{"formula": "diffusion of the interstitial H along the (011) twin boundary in MnP-type NiSi", "xc": "r²SCAN", "remark": "not checked against measurements", "migration barrier (along [100]) [eV]": 0.46, "migration barrier (along [01-1]) [eV]": 0.46, "migration barrier in the easiest direction minus the bulk's [eV]": 0.19, "migration barrier in the easiest direction minus the bulk's, plus the segregation energy [eV]": 0.07}
{"formula": "I substituting for one Al atom at a depth of 1.1 Å in Al-terminated Al3Ti(110)", "case": "I displaced from the lattice site after relaxation", "xc": "r2SCAN+rVV10 on rescaled rev-vdW-DF2 geometries", "remark": "the same calculation in rev-vdW-DF2 missed its lab check on pure metals", "substitution energy (I taken from gaseous HI minus ½ H2, Al returned to solid Al) [eV]": 0.56, "segregation energy (from the like site 4.0 Å deep, negative if this site is favored) [eV]": -1.93}
{"formula": "near-interfacial V_O in an amorphous SiO2/InGaZnO4 bilayer, both layers amorphous", "case": "6.4 Å into the a-InGaZnO4 from interface 1", "xc": "HISS", "remark": "one site in one model; a metastable level in HSE06; the glass itself may hold the carrier; the same calculation in HSE06 missed its lab check", "transition level above valence band of amorphous InGaZnO4 (+1/0) [eV]": 2.72}
{"formula": "SiI3N(CH3)2* → SiI2N(CH3)2* + I* on the Si-terminated NbSi2(10-12) surface", "xc": "optB88-vdW//rev-vdW-DF2", "remark": "the same calculation in rev-vdW-DF2 missed its lab check; further bonds break past the saddle", "activation barrier from the adsorbed reactant [eV]": 0.05, "energy of the transition state relative to the gas-phase reactant [eV]": -1.05}
{"formula": "SiO2 (amorphous, 4.1 surface OH per nm²)", "case": "surface O atom (bonded to Si, and to Al of the adsorbate; 0.3 Å below the adsorbate-free surface's top heavy atom) beside the adsorbed product of the step O-H* + AlCl3 → O-AlCl2* + HCl, areal coverage of 0.69 per square nanometer", "xc": "PBEsol ΔSCF on r2SCAN+rVV10 geometries", "remark": "its lab check passed, but had no case like this; one small patch, and a learned potential made the glass; the surface is metastable, as it has a lower form; the product may have lower forms", "core-level O 1s binding energy (from the vacuum level of the adsorbate-free surface, calibrated to one measured line) [eV]": 537.14, "core-level O 1s binding-energy shift (relative to the substrate's own line) [eV]": -1.02}
{"formula": "gas-phase dissociation Hmmp → CH3OCH2C(CH3)2 + OH", "case": "parent molecule: 1-methoxy-2-methyl-2-propanol", "xc": "ωB97M-V//ωB97X-D3(BJ)", "remark": "not checked against measurements", "bond dissociation energy at 0 K [eV]": 4.13}
{"formula": "the gas-phase reaction TeMe(SiMe3) → TeMe + SiMe3", "xc": "a collision-limit estimate on ωB97M(2)//PBE0-D3(BJ)", "remark": "not checked against measurements; spin-orbit coupling is treated only roughly", "log10 of an upper bound on the high-pressure rate constant in s⁻¹ (200 °C)": -13.1, "log10 of an upper bound on the high-pressure rate constant in s⁻¹ (300 °C)": -7.6, "log10 of an upper bound on the high-pressure rate constant in s⁻¹ (400 °C)": -3.8}
{"formula": "aqueous GeCl2(OH)-OGeH3 + HF reaction (Ge–O cleavage, GeO2 cluster model)", "case": "extra explicit waters: 3, etchant: 1 M, mechanism: associative", "xc": "r2SCAN-D4/SMD//B3LYP-D4", "remark": "this method missed its lab check; the vibrations don't confirm a saddle", "Gibbs energy of the third transition state relative to the separated reactants (Ge-O breaks, 25 °C) [kJ/mol]": 38.4}